DFT results

crystal, space group, functional, ratio of bulk modulus to shear modulus, longitudinal elastic wave velocity (vl) [km/s], S-wave velocity VS [km/s], vm [km/s], Debye characteristic temperature [K], minimum lattice thermal conductivity κ_min [W/m·K]
AgCuAl2S4, I-42m, DFT (r2SCAN), 2.87, 5.63, 2.75, 3.08, 340, 0.85
La2AlN3, C2/c, DFT (r2SCAN), 2.03, 5.96, 3.25, 3.62, 434, 1.1